HSE06 run on wurtzite GaN with Sb on 25% of the cation sites, stress-free, one quasi-random Ga36Sb12N48 cell (remark: not checked against measurements) finished: a-axis lattice constant = 3.319 Å, cell parameter c = 5.292 Å
r²SCAN+rVV10 run on Pca2₁ ZrO2 with 6.25% Cd on cation sites, compensated by vacancies on 3.12% of O sites, stress-free, one quasi-random Zr30Cd2O62 cell (remark: not checked against measurements) finished: a-axis lattice constant = 5.271 Å, unit-cell parameter b = 5.058 Å, cell parameter c = 5.121 Å
HSE06-D3(BJ)//r²SCAN+rVV10 with a CCSD(T) cluster correction run on α-cristobalite SiO2(101) surface with 4.9 single silanols/nm², etch step (*O)3SiBr + HF(g) + H2O(g) → (*O)2SiBrF + *OH + H2O(g) (HF breaking the Si-O back bond, with H2O as the proton's relay), 1.63 nm² cell (remark: r2SCAN+rVV10 missed its lab check on barriers; a better way to the gas may need less) finished: overall reaction barrier, taken as the greatest climb from any state to a later one on the energy profile including desorption = 1.92 eV
RPBE on r²SCAN+rVV10 geometries run on one Au atom on free-standing monolayer h-BN with a six-atom hole (one ring) whose 6 rim atoms each carry one H (remark: the same calculation in r2SCAN+rVV10 missed its lab check) finished: maximum binding energy over all sites, relative to the free atom (positive = bound) = -0.06 eV, energy at the penetration transition state, referenced to the free atom = 0.81 eV, energy at the most stable site relative to an adatom on the pristine sheet = -0.13 eV, energy relative to an adatom on the pristine sheet at the transition state for passing through = 0.62 eV
r²SCAN run on a-InGaZnO4 (cooling rate 3 K/ps), O atom (bonded to 1 In, 1 Ga and 2 Zn; 3.04 Å from the defect) at an O vacancy (charge 0; the missing O was bonded to 1 Ga and 2 Zn; nearest metals Ga at 1.4 Å, Zn at 1.8 Å, Zn at 1.9 Å, Ga at 2.9 Å and Ga at 3.0 Å) (remark: not checked against measurements; a learned potential made the glass; with the core hole its sign may differ) finished: O 1s binding energy shift in the initial-state approximation, relative to the O mean in the pristine film = 0.13 eV, initial-state chemical shift of the O 1s XPS binding energy from the same atom's defect-free value = -0.33 eV
scalar-relativistic r²SCAN run on xenon–tungsten neutral-atom pair in isolation, lowest electronic state found, spin-unrestricted finished: excess of α over β electrons at an interatomic distance of 1.8 Å = 4, excess of α over β electrons at an interatomic distance of 2 Å = 4, excess of α over β electrons at an interatomic distance of 2.2 Å = 6, excess of α over β electrons at an interatomic distance of 2.4 Å = 6, excess of α over β electrons at an interatomic distance of 2.6 Å = 6, excess of α over β electrons at an interatomic distance of 2.8 Å = 6
r²SCAN run on amorphous Ga-Zn oxide (Ga:Zn = 1:1), O atom (neighbours Ga at 1.80 Å (which has 4 O), Ga at 1.86 Å (4 O), Zn at 2.00 Å (4 O); 2.24 Å from the defect) at an O vacancy (charge +1; the missing O was bonded to 1 Ga and 2 Zn; nearest metals Zn at 1.6 Å, Zn at 2.0 Å, Ga at 2.8 Å, Ga at 3.2 Å and Ga at 3.4 Å) (remark: a learned potential made the glass; this form is never the stable one in HSE06) finished: s-orbital spin population in the atom's PAW sphere = 0.006 electrons, p-projected spin density integrated over the atomic PAW sphere = 0.035 electrons
ωB97X-D3(BJ) run on the product complex of the gas-phase ligand exchange IrCl(CO)3 + AlH3 → IrH(CO)3 + AlH2Cl, singlet finished: iridium–chlorine distance for the bond that the reaction cleaves = 3.93 Å, Mayer bond order of the reaction's scissile Ir–Cl bond = 0.00, aluminum–hydrogen distance for the bond that the reaction cleaves = 1.92 Å, Mayer bond order of the reaction's scissile Al–H bond = 0.29, distance between the Ir and H atoms that become bonded in the reaction = 1.67 Å, Mayer bond order of the new Ir–H bond made by the reaction = 0.55
HSE06 run on sapphire (alumina), Zn atom occupying an Al lattice site, charge +1, spin 1, about C3 symmetry, nucleus: Zn with 6 O at 1.93 to 2.08 Å, part of the defect, 2.08 Å from the atom with the most spin (remark: the isotropic part lacks core polarization) finished: smallest-magnitude principal value of the ⁶⁷Zn hyperfine tensor = -66.2 MHz, ⁶⁷Zn HFC tensor eigenvalue of intermediate magnitude = -66.2 MHz, principal component of A(⁶⁷Zn) with the largest absolute value = -67.5 MHz
harmonic transition-state theory on RPBE//rev-vdW-DF2 run on IrCl(CO)2* → Ir(CO)2* + Cl* on Al/Ir-terminated IrAl(110) finished: log10 of the forward rate constant in s⁻¹ at 200 °C = 7.4, log10 of the forward rate constant in s⁻¹ at 300 °C = 8.2, log10 of the forward rate constant in s⁻¹ at 400 °C = 8.7, log10(k_rev/s⁻¹) at 300 °C, per site at unit coverages = 3.4
PBEsol on r²SCAN+rVV10 geometries run on a free-standing (112) film of 10 cation layers cut from tetragonal (P42/nmc) HfO2, indexed on a 3.6 × 3.6 × 5.2 Å cell, bare (remark: not checked against measurements; the film left that phase as it relaxed, and what it became depends on the search) finished: surface excess energy per unit area relative to the parent crystal, averaged over both sides = 1.360 J/m2, ΔE_tot w.r.t. the bulk P21/c phase = 443.5 meV per cation, absolute value of the vacuum-level discontinuity across the film = 0.01 eV
r²SCAN+rVV10//rev-vdW-DF2 run on the reaction SiClCH2CHCH2* → SiCH2CHCH2* + Cl* on Ni/Si-terminated NiSi(111) (remark: the same calculation in rev-vdW-DF2 missed its lab check; the surface itself rearranges) finished: reaction barrier measured from the adsorbed reactant = 0.26 eV
PBEsol run on Σ51 (551)[1-10] symmetric tilt grain boundary in rock-salt MgO (remark: not checked against measurements; a lower structure may exist) finished: GBE (grain boundary energy) = 1.800 J/m2
PBEsol + Boltzmann transport run on fcc Cu(100) roughened by 0.75 monolayer of its own atoms on random lattice sites, mean of 2 samples, 102 Å² surface cell (remark: the same calculation in r2SCAN missed its lab check) finished: non-specularity 1 − p of electron scattering (0 if specular) = 0.433, thickness-normalised excess resistivity Δρ·d for one surface of a thick film = 4.96 μΩ cm nm
PBEsol ΔSCF on r²SCAN geometries run on monoclinic HfO2(001) between Ti3AlC(001) electrodes, Al atom (bonded to 7 Ti at 2.80 to 3.05 Å and 1 Hf at 3.36 Å; in the electrode's outer plane) in a stack (remark: atoms' shifts narrowly missed their lab check; one small model of the interface; the stack's own moments are left out; the frozen core made Al's shifts 12% off in test molecules) finished: Al 2p binding energy shift relative to the average peak position in the electrode interior = 0.21 eV, initial-state ΔBE(Al 2p) vs. mean line in the electrode interior = 0.38 eV, Al 2p BE shift due to final-state effects, relative to the mean BE inside the electrode = -0.17 eV
harmonic transition-state theory on optB88-vdW//rev-vdW-DF2 run on AlClF* → AlCl* + F* on Al/Ni-terminated NiAl(110) (remark: the same calculation in rev-vdW-DF2 missed its lab check on barriers) finished: log10 of the forward rate constant in s⁻¹ at 200 °C = 5.0, log10 of the forward rate constant in s⁻¹ at 300 °C = 6.4, log10 of the forward rate constant in s⁻¹ at 400 °C = 7.4, log10(k_rev/s⁻¹) at 300 °C, per site at unit coverages = 12.4
r²SCAN run on sinoite (disilicon dinitride oxide), O on the N site next to a missing Si atom, charge -3 (remark: such values missed their lab check) finished: O 1s initial-state CLS (binding-energy scale, perfect-crystal reference) of one atom at a distance of 0.9 Å from the defect centre = -2.11 eV, O 1s initial-state CLS (binding-energy scale, perfect-crystal reference) of one atom at a distance of 2.0 Å from the defect centre = -1.87 eV, N 1s initial-state CLS (binding-energy scale, perfect-crystal reference) of one atom at a distance of 2.1 Å from the defect centre = -1.90 eV, O 1s initial-state CLS (binding-energy scale, perfect-crystal reference) of one atom at a distance of 2.2 Å from the defect centre = -1.85 eV, N 1s initial-state CLS (binding-energy scale, perfect-crystal reference) of one atom at a distance of 2.7 Å from the defect centre = -4.02 eV, N 1s initial-state CLS (binding-energy scale, perfect-crystal reference) of one atom at a distance of 3.0 Å from the defect centre = -3.87 eV
r²SCAN run on GaN (F-43m), Bi on N's site at the intrinsic stacking fault on (111), charge 0 finished: Bader charge on Bi at the site closest to the fault plane = -0.76 e, shortest interatomic distance from Bi at the site adjacent to the fault plane (closest site) = 2.408 Å, QTAIM charge of Bi at a site remote from the fault = -0.72 e, dNN(Bi) far from the fault = 2.403 Å, defect relaxation volume away from the fault, in the bulk-like region = 26.7 Å³
LDA run on wurtzite AlN co-doped with Li (2.08% of cation sites) and Ti (4.17% of cation sites), stress-free, one quasi-random Al45Ti2LiN48 cell (remark: the same calculation in HSE06 missed its lab check) finished: calculated electronic band gap (counting any defect levels) = 2.29 eV
r²SCAN+rVV10 run on wurtzite Al0.75Sc0.25N co-doped with Zn (8.33% of cation sites) and Si (8.33% of cation sites), stress-free, one quasi-random Al28Sc12Si4Zn4N48 cell, single domain finished: clamped-ion e33 = -0.57 C/m², piezoelectric tensor component e33, internal-displacement contribution = 2.69 C/m², clamped-ion component C33 of the elastic tensor = 399 GPa
r²SCAN run on interstitial-site C at the 86° asymmetric boundary joining (8 -9 1 5) and (4 -3 -1 -15) grain surfaces in Ru (hcp), site ranked 26 of 84 from the most stable by a learned potential, 0.97 solute atoms per nm² (remark: not checked against measurements) finished: segregation energy relative to the most stable bulk Ru site (negative = bound) = -0.93 eV
scalar-relativistic r²SCAN run on an isolated pair of neutral C and Co atoms, lowest electronic state found, classical scattering by the repulsive part of the potential, Co striking C at rest, by laboratory energy (remark: not checked against measurements) finished: elastic stopping cross section at 591 eV = 289 eV Å², elastic stopping cross section at 1772 eV = 523 eV Å², elastic stopping cross section at 5907 eV = 826 eV Å², elastic stopping cross section at 17720 eV = 1020 eV Å²
ωB97M-V//ωB97X-D3(BJ) run on gas-phase CFBr fragmenting into CF and atomic bromine (remark: not checked against measurements) finished: D_0 = 2.65 eV
ωB97X-D3(BJ) run on gaseous SF4⁻, doublet, anion of: sulfur tetrafluoride finished: zero-point energy = 0.217 eV, lowest harmonic frequency = 147 1/cm, highest vibrational frequency in the harmonic approximation = 581 1/cm
r²SCAN run on dimolybdenum carbide (Mo2C) (Pbcn) finished: unrelaxed bulk modulus (homogeneous strain, fixed internal coordinates) = 315 GPa
harmonic transition-state theory on optB88-vdW//rev-vdW-DF2 run on decomposition of surface-bound Al(CH3)Cl to surface-bound AlCl and CH3 on aluminum-terminated Al3Ta(110) (remark: the same calculation in rev-vdW-DF2 missed its lab check on barriers; the saddle has no imaginary mode on a rigid slab) finished: log10 of the forward rate constant in s⁻¹ at 200 °C = 5.1, log10 of the forward rate constant in s⁻¹ at 300 °C = 6.5, log10 of the forward rate constant in s⁻¹ at 400 °C = 7.4, log10(k_rev/s⁻¹) at 300 °C, per site at unit coverages = 11.8
ωB97M-V//ωB97X-D3(BJ) run on formation of the IrBr4⁺/O⁻ ion pair in electron collisions with free IrOBr4 molecules (remark: not checked against measurements) finished: 0 K thermochemical threshold energy = 10.31 eV
r²SCAN ΔSCF run on amorphous indium gallium zinc oxide with an atomic ratio of In:Ga:Zn = 2:1:1, Ga atom (neighbours O at 1.81, 1.84, 1.90 and 2.30 Å; H at 1.69 Å; nearest metal Zn at 2.93 Å; 1.69 Å from the defect) at interstitial H (charge -1; as H on metal; nearest metals Ga at 1.7 Å, Ga at 1.7 Å, Ga at 2.8 Å, Ga at 3.1 Å and Zn at 3.3 Å) (remark: not checked against measurements; a learned potential made the glass; usually not the lowest form at this charge; without the cell's charged background, about 0.2 eV higher per unit of positive charge) finished: XPS chemical shift ΔEb of the Ga 2p level relative to its mean in the defect-free film = 0.04 eV
detailed balance with unit sticking on r²SCAN+rVV10//rev-vdW-DF2 run on SiF4 adsorbed on Si-terminated ZrSi2(021) (axes c < a < b) (remark: the same calculation in rev-vdW-DF2 missed its lab check on binding energies) finished: log₁₀ of the desorption rate coefficient in s⁻¹ at 200 °C = 12.7, log₁₀ of the desorption rate coefficient in s⁻¹ at 300 °C = 12.9, log₁₀ of the desorption rate coefficient in s⁻¹ at 400 °C = 13.1
r²SCAN-D4//ωB97X-D3(BJ) run on gas-phase abstraction Ni(tmeda)Cl2 + CH3 → Ni(tmeda)Cl + CH3Cl, tmeda: tetramethylethylenediamine (remark: the same calculation in ωB97M-V missed its lab check on activation energies; spin-contaminated; a far lower saddle may exist) finished: doublet TS enthalpy relative to isolated reactants (T = 298 K) = 58.1 kJ mol⁻¹
rev-vdW-DF2 run on CH3CCHC(CH2)O adsorbate on the aluminum-terminated (001) face of θ-CuAl2 finished: d_min(C–Al), adsorbate C to surface Al = 2.01 Å, d_min(O–Al), adsorbate O to surface Al = 2.04 Å, d_max(C-C) within the adsorbate = 1.54 Å, intra-adsorbate C–O bond length = 1.35 Å
r²SCAN+rVV10//rev-vdW-DF2 run on loss of one H atom from adsorbed CH3CH(C)NCHC to the Ni(111) surface, leaving CH3C(C)NCHC* and H* (remark: not checked against measurements) finished: reaction energy relative to isolated adsorbed species, without coadsorbate interactions = -0.54 eV